HSE06 on r2SCAN geometries predicts that an O atom (bonded to 1 In and 2 Ga; 3.52 Å from the defect) at interstitial H (charge -1; as H on metal; nearest metals Ga at 1.5 Å and In at 3.3 Å) in a-InGaZnO4 at a low density of 4.75 g/cm³ (remark: such values missed their lab check; a learned potential made the glass; usually not the lowest form at this charge) has a ¹⁷O quadrupole coupling C_Q (eQV_zz/h) of 5.59 MHz.